{"formula": "rutile-type FeF2", "case": "ε_[001] = +1%, uniaxial", "xc": "r2SCAN0", "magnetic moment [μB per atom]": 0.00, "measured": "FeF2 (amorphous): saturation moment per atom = 1.3 μB (film, approximate; saturated at high field, below 21 K, magnetization)"}
{"formula": "Sc2InAl2N5", "sg": "Immm", "case": "at 6 GPa", "xc": "DFT-PBEsol", "volume [Å³ per atom]": 10.2}
{"formula": "Ta4NbW3C4", "sg": "Pm", "xc": "MACE-MPA-0 (machine-learned potential)", "volume [Å³ per atom]": 13.3}
{"formula": "cubic LaGaO3", "xc": "DFT-HSE06", "computed band gap [eV]": 4.69, "measured": "LaGaO3 (orthorhombic perovskite, Pnma): band gap = 4.4 eV"}